DFT results

Cs<sub>3</sub>ZnF<sub>6</sub> in P-1 was studied in HSE (remark: doubtful: this method may have relaxed the cell to another structure than the given one), where its wavenumber of the lowest-lying optical phonon at the Brillouin zone centre (negative if imaginary) equals 23.17 cm⁻¹.
HfRuSn in F-43m was studied in HSE, where its formation energy per atom equals -0.39 eV per atom.
PtAu<sub>2</sub> in C2/m (+2.4% [100] uniaxial strain, lateral dimensions fixed) was studied in GGA-PBEsol, where its D(E) averaged from about 0.2 eV below to about 0.2 eV above E<sub>F</sub> equals 0.518 states/eV per atom, its strain energy equals 7.004 meV/atom and its stress along the uniaxial loading direction (positive for tension) equals 5.472 GPa.
Lu<sub>2</sub>RhNi<sub>3</sub> in R-3m was studied in HSE, where its wavenumber of the lowest-lying optical phonon at the Brillouin zone centre (negative if imaginary) equals 91.41 cm⁻¹.
Within rVV10, Sb<sub>2</sub>S<sub>3</sub> in P2<sub>1</sub>/c ((010)-plane biaxial strain: +1.6%, cell clamped out of plane) is found to have a wavenumber of the lowest-lying optical phonon at the Brillouin zone centre (negative if imaginary) of 24.78 cm⁻¹.
Within GGA-PBEsol, Al4BP5 in R3m is found to have a formation energy per atom of -0.38 eV per atom.
Cr<sub>2</sub>FeAl in Pmmm (under biaxial strain of -2.4% in the (001) plane) was studied in PET-OMat-S (machine-learned potential) (remark: without LO-TO splitting), where its ω<sub>max</sub>(Γ) equals 438 cm⁻¹.
Within rev-vdW-DF2, SrH<sub>2</sub>Se<sub>2</sub> in C2/m is found to have a max. Γ phonon freq. (computed cell) of 2271 cm⁻¹.
Within r2SCAN+D3(BJ), NbSnS<sub>2</sub>Se<sub>2</sub> in P-6m2 (at 2 gigapascals) (remark: without LO-TO splitting) is found to have an ω<sub>max</sub>(Γ) of 375 cm⁻¹.
Mg<sub>5</sub>S<sub>4</sub>Te in I-4m2 was studied in r2SCAN+D3(BJ), where its harmonic mean of the directional hole effective masses equals 0.626 m_e.
Within r²SCAN, Ge<sub>3</sub>Si<sub>2</sub>C in I-4m2 is found to have an atomic volume of 18.0 Å^3/atom.
BeS in P4<sub>2</sub>/mnm was studied in HSE, where its calculated direct gap E<sub>g</sub>,dir equals 4.946 eV.